Computed values

crystal  space group  case  functional  remark  result
C  Fd-3m  substitutional Sb (SbC), charge 0, 1 unpaired e⁻, defect conc. 1E20/cm³, temp. 300 K, BTE-RTA  r²SCAN + T-matrix and Boltzmann transport  this method missed its lab check; leaves out scattering by the defect's spin or reorientation; rough, as its electronic state depends on the k-points; the force constants are rough; sensitive to a small gap between the defect's levels  frequency up to which the spectral thermal conductivity integrates to 50% of κ_lat 12 THz; phonon mean-free-path threshold below which 50% of heat conduction occurs 110 nm
O-site N dopant in amorphous InGaZnO (In/Ga/Zn = 1/1/4)  -  site average  HISS  a learned potential made the glass; not checked against measurements, and a related check on crystals missed; a single hole may be bound too weakly  defect correlation energy U_eff 0.52 eV
two-atom system of uncharged H and Sc in free space  -  lowest state found, referenced to the free atoms  scalar-relativistic Hartree-Fock  not checked against measurements  pair interaction energy at an interatomic distance of 1.2 Å 2.147 eV; pair interaction energy at an interatomic distance of 1.3 Å 0.872 eV; pair interaction energy at an interatomic distance of 1.4 Å -0.048 eV
reaction Al(Me-amd)(C2H5)2* → Al(C2H5)2* + Me-amd* on Al-terminated θ-CuAl2(001)  -  Me-amd: N,N'-dimethylacetamidinate  RPBE//rev-vdW-DF2  this method puts whole depositions too far uphill  reaction energy at infinite separation of the adsorbed species -0.27 eV
R3m InGaZnO4 with 25% of the Zn atoms replaced by Lu (3.1×10²¹ cm⁻³)  -  crystalline, Ga and Zn in distinct layers, ordered neutral dopants, lattice constants fixed at pristine r2SCAN values, SOC neglected  TASK on r²SCAN geometries  not checked against measurements  band velocity renormalization v/v_undoped at the Fermi surface (corrected for Brillouin-zone folding) 1.01; spectral weight retained by the unfolded band at E_F 97 %; Lu-derived fraction of the band at the Fermi level E_F 1.9 %; replaced-atom character of the undoped band at the Fermi surface 1.9 %
single silver solute atom on a substitutional site 0.7 Å below the (10-10) surface of ruthenium  -  -  r²SCAN+rVV10 on rescaled rev-vdW-DF2 geometries  the same calculation in rev-vdW-DF2 missed its lab check on pure metals  E_f(Ag_Ru) with respect to solid Ag and Ru 0.84 eV; energy of the impurity at this site relative to the same kind of site 4.6 Å deep (negative means more stable here) -0.96 eV
methylated a-SiO2 representing SiOCH, with surface densities of 2.8 nm⁻² for Si-CH3 and 1.4 nm⁻² for OH  -  reaction O-H* + Ru(C6H6)(chd) → O-Ru(chd)(C6H6·H)* (Ru(C6H6)(chd) = (benzene)(1,3-cyclohexadiene)ruthenium), A = 1.45 nm², P = 10 Pa  transition-state theory on HSE06-D3(BJ)//r²SCAN+rVV10  r2SCAN+rVV10 missed its lab check on sticking probabilities; a higher saddle may lie on the way; a lower path may exist; one patch of a glass that a learned potential made; the product can fall back, so it assumes a further step that takes 1 s; the slab may have a lower form; with estimated vibrations  log10(net TOF / s⁻¹) at 150 °C, without competing reactions -17.7; log10(net TOF / s⁻¹) at 250 °C, without competing reactions -17.4; log10(net TOF / s⁻¹) at 350 °C, without competing reactions -17.1; log10(net TOF / s⁻¹) at 450 °C, without competing reactions -16.9
fragmentation of gaseous Ta(SH)3 into Ta(SH)2 and SH⁻ upon electron capture  -  -  ωB97M-V//ωB97X-D3(BJ)  not checked against measurements; a ground state's spin is unsure; the neutral has a lower form  thermodynamic threshold (T = 0 K) 1.51 eV
near-interfacial V_O in an amorphous SiO2/InGaZnO4 bilayer, both layers amorphous  -  2.2 Å into the amorphous InGaZnO4 from interface 1, total charge 0, reaction: the O vacancy + H2 → 2 H on its cations  r²SCAN+rVV10  one path at one site in one model; may include a change elsewhere in the stack; not checked against measurements  energy barrier from the initial state to the transition state 0.68 eV; activation energy of the reverse reaction 0.72 eV; ΔE_rxn -0.04 eV
the aqueous conversion of [MoO2(C6H6O7)(OH)]⁻ (octahedral, singlet, ligand bound by 1 alcohol O and 2 carboxyl O, protonated at carboxyl O ×2) to [MoO2(C6H6O7)(OH)(H2O)]⁻ (octahedral, singlet, ligand bound by 1 alcohol O and 1 carboxyl O, protonated at carboxyl O ×2)  -  balanced by liquid water; ligand, in any protonation state: citrate  ωB97M-V/SMD//B3LYP-D4 with 12 explicit outer waters and a learned potential's vibrations  not checked against measurements; unsure by about 10 kJ/mol  ΔG°(25 °C) 20.0 kJ mol⁻¹
gas-phase reaction AlMeCl2(PH3) → AlMeCl2 + PH3  -  -  ωB97M-V//PBE0-D3(BJ)  this method missed its lab check  bond dissociation energy at 298 K (as an enthalpy) 56.5 kJ mol⁻¹; Gibbs free energy change of the reaction at 298 K and 1 bar 16 kJ mol⁻¹; Gibbs free energy change of the reaction at 500 K and 1 bar -12 kJ mol⁻¹; Gibbs free energy change of the reaction at 700 K and 1 bar -40 kJ mol⁻¹
amorphous InGaZnO_x (In/Ga/Zn molar ratio 2/1/2)  -  O atom (neighbours Ga at 2.01 Å (which has 6 O), In at 2.17 Å (6 O), Zn at 2.22 Å (5 O), In at 2.26 Å (5 O)), melt-quench model no. 4, without defects  DFT (r2SCAN)  not checked against measurements; a learned potential made the glass  O 1s binding energy shift without final-state effects, relative to the O average in the defect-free film -0.16 eV
the gas-phase dissociation Ag(dmae) → Ag + dmae  -  dmae: 2-dimethylaminoethoxo  ωB97M-V//ωB97X-D3(BJ)  not checked against measurements  bond dissociation energy at 0 K 2.28 eV
h-BN-like AlN with 16.7% Y substitution on the cation sublattice, layers constrained to be planar  -  ε_xx = ε_yy = -1% referred to the wurtzite phase's (0001) plane, one SQS realization, Al40Y8N48  DFT (PBEsol)  the same calculation in HSE06 missed its lab check  calculated VBM–CBM gap (counting any defect levels) 2.19 eV
amorphous InGaZnO_x (In/Ga/Zn molar ratio 3/1/2)  -  O atom (bonded to 2 In and 1 Zn at 1.94 to 2.14 Å), melt-quench model no. 5, without defects  LAK on r²SCAN geometries  such values missed their lab check; a learned potential made the glass; the sign means little, as η is near 1  ¹⁷O quadrupolar coupling constant C_Q -5.49 MHz
HfO2 with the monoclinic P21/c structure and dual cation substitution by Sc (9.38%) and P (9.38%)  -  fully relaxed Hf26Sc3P3O64 supercell, one special quasi-random structure  DFT (PBEsol)  not checked against measurements  direction-averaged optical permittivity 4.77
amorphous InGaZnO_x (In/Ga/Zn molar ratio 2/2/1)  -  In atom (bonded to 5 O and 1 H; to 5 O without the defect; 1.90 Å from the defect) at interstitial H (charge -1; as H on metal; nearest metals In at 1.8 Å, In at 1.9 Å, Ga at 2.7 Å, Ga at 3.2 Å and In at 3.4 Å)  LAK on r²SCAN geometries  such values missed their lab check, which had only other elements; a learned potential made the glass; usually not the lowest form at this charge  ¹¹⁵In quadrupolar coupling constant C_Q 192 MHz
the gas-phase reaction W(NEtMe)6 + H2O → W(NEtMe)5(OH) + HNEtMe  -  -  PBE0-D3(BJ)  not checked against measurements; the barrier from the reactants' complex may be much higher  enthalpy of activation at 298 K (one step, relative to separated reactants) 183.5 kJ mol⁻¹; activation entropy at 298 K and 1 bar for a single step, relative to separated reactants -184 J/(mol K)
reaction Co(acac)3(g) + SiH3CH3(g) → CoSi(s) + 13/5 CH2CCHCCH(g) + 3 CO2(g) + 83/10 H2(g)  -  acac: acetylacetonate  ωB97M(2) with measured sublimation enthalpies and rev-vdW-DF2's formation energy of the solid  the same calculation in ωB97M-V missed its lab check  reaction enthalpy ΔH at T = 298 K 11.82 eV
gas-phase reaction C6H5NH2 + SiF(OSiH3)3 → HF + Si(OSiH3)3(NHC6H5)  -  second reactant: a molecular model of a fluoride; surface modeled: silica  transition-state theory with Eckart tunneling on ωB97M-V//ωB97X-D3(BJ)  not checked against measurements  log₁₀[k_∞(100 °C)/(cm³ molec⁻¹ s⁻¹)] -30.2; log₁₀[k_∞(200 °C)/(cm³ molec⁻¹ s⁻¹)] -27.5; log₁₀[k_∞(300 °C)/(cm³ molec⁻¹ s⁻¹)] -25.7; log₁₀[k_∞(400 °C)/(cm³ molec⁻¹ s⁻¹)] -24.4
In interstitial in a-Al2O3  -  +1 charge state, average over supercells  DFT (r2SCAN)  a learned potential made the glass  In Bader charge, initial configuration of migration 0.81 e; total spin magnetic moment at the initial NEB endpoint 0 Bohr magnetons; distance from In to its nearest atom at the start of migration 2.31 Å; initial-state strain energy of the glass matrix for migration 0.87 eV
hydroxylated anatase TiO2(001), with 4.7 terminal OH per nm²  -  surface O atom (bonded to H and Ti, and to Ti of the adsorbate; donating an H bond to O; level with the adsorbate-free surface's top heavy atom) beside the adsorbed product of the step O-Ti(OiPr)3* + O3 → O-Ti(OiPr)2(OCMe2-OOOH)* (earlier: Ti(OiPr)4 binds at O-H and loses OiPr as iPrOH), coverage 0.78 per nm²  r²SCAN on r²SCAN+rVV10 geometries  the real surface's full reconstruction is left out; the product may have lower forms  Bader effective charge of oxygen in the ground state -1.26 e; O Bader charge (core-hole state, incl. hole charge) -0.82 e
splitting of LiH(g) into atomic lithium and atomic hydrogen  -  -  B2GP-PLYP-D3(BJ)//ωB97X-D3(BJ)  not checked against measurements  bond dissociation energy at 0 K 2.26 eV
Cu3Au-type ZrIr3  -  geometry optimized at the r²SCAN level  PBEsol + Boltzmann transport with a constant mean free path  not checked against measurements  relative resistivity change in a transverse magnetic field (orbital effect, averaged over three axes, B times mean free path of 100 T nm) 0.80 %; relative resistivity change in a transverse magnetic field (orbital effect, averaged over three axes, B times mean free path of 1000 T nm) 28 %; orbital magnetoresistance with field parallel to current (average of three axes, B times mean free path = 100 T nm) 0.36 %; orbital magnetoresistance with field parallel to current (average of three axes, B times mean free path = 1000 T nm) 6.7 %
single substitutional Mg impurity in the surface plane of Cu(110)  -  -  BEEF-vdW on rescaled rev-vdW-DF2 geometries  the same calculation in rev-vdW-DF2 missed its lab check on pure metals  E_f(Mg_Cu) with respect to solid Mg and Cu -0.62 eV; energy of the impurity at this site relative to the same kind of site 3.7 Å deep (negative means more stable here) -0.50 eV
Pca2₁ Hf0.5Zr0.5O2 with 6.25% Ge on the cation sites  -  (111) film, biaxial strain ε = +2%, one quasi-random cation arrangement in a Hf15Zr15Ge2O64 cell  r²SCAN+rVV10  -  effective coordination number of oxygen 3.1; mean interatomic distance from O to its bonded neighbors 2.112 Å
intermediate of the gas-phase ligand exchange Ru(C2H5)Cp(CO)2 + AlH3 → RuH(C2H5)(CO)2 + AlH2Cp  -  singlet state, after bond formation but before bond cleavage  ωB97M-V//ωB97X-D3(BJ)  not checked against measurements  enthalpy minus the summed enthalpies of the isolated reactants, all at 298 K -68.4 kJ mol⁻¹
amorphous In-Ga-Zn oxide (In:Ga:Zn = 5:1:6)  -  In atom (bonded to 6 O; to 5 O without the defect; 3.69 Å from the defect) at an O vacancy holding one H (charge -1; as H on metal; the missing O was bonded to 1 In, 1 Ga and 1 Zn; nearest metals In at 1.7 Å, In at 2.0 Å, In at 2.3 Å, Zn at 2.3 Å and Zn at 3.7 Å)  HSE06 on r²SCAN geometries  such values missed their lab check, which had only other elements; a learned potential made the glass; the structure isn't a minimum in HSE06; metals trap two of the electrons, and in HSE06 such forms are almost never as stable as charge +1  ¹¹⁵In quadrupolar coupling constant C_Q -150 MHz
isolated neutral Hf–Hf atom pair  -  lowest electronic state obtained, classical binary collision, repulsive part of the potential only, energy in the centre-of-mass frame  scalar-relativistic r²SCAN  not checked against measurements  elastic momentum-transfer cross section Q_m at 100 eV 5.03 Å²; elastic momentum-transfer cross section Q_m at 300 eV 3.38 Å²; elastic momentum-transfer cross section Q_m at 1000 eV 2.06 Å²; elastic momentum-transfer cross section Q_m at 3000 eV 1.23 Å²
the reaction CH2NH2* → CH2NH* + H* on Ni/Si-terminated NiSi(111)  -  -  harmonic transition-state theory on RPBE//rev-vdW-DF2  -  log10 of the rate constant of the forward reaction in s⁻¹ at 200 °C 6.1; log10 of the rate constant of the forward reaction in s⁻¹ at 300 °C 7.3; log10 of the rate constant of the forward reaction in s⁻¹ at 400 °C 8.1; log10 of the reverse rate constant in s⁻¹ at 300 °C, per site at unit coverages 2.2
low-density amorphous InGaZnO4 (5.53 g/cm³)  -  O atom (neighbours Zn at 1.98 Å (which has 4 O), Zn at 1.99 Å (4 O), In at 2.08 Å (5 O), In at 2.38 Å (4 O); 3.69 Å from the defect) at an O vacancy holding one H (charge -1; as H on metal; the missing O was bonded to 3 In and 1 Zn; nearest metals In at 1.7 Å, Zn at 2.0 Å, In at 2.5 Å, In at 2.7 Å and In at 2.8 Å)  LAK ΔSCF on r²SCAN geometries  not checked against measurements; a learned potential made the glass; it may ionize in a larger cell; metals trap two of the electrons, and in HSE06 such forms are almost never as stable as charge +1; without the cell's charged background, about 0.2 eV higher per unit of positive charge  core-electron binding energy shift ΔCEBE of O 1s from the O mean in the defect-free film -0.62 eV
monoclinic HfO2  P21/c  Ru on Hf's site  r²SCAN with HSE06 band edges  such peaks were too low in GaN  peak emission energy E_em for electron capture at charge 0 (if radiative) 2.06 eV